Calculated properties

diffusion of the Si vacancy along the Σ5 (310)[001] symmetric tilt grain boundary in fluorite NiSi2 by r2SCAN (remark: not checked against measurements) -> E<sub>segr</sub> vs the same defect in bulk NiSi<sub>2</sub> (<0 = bound) 0.35 eV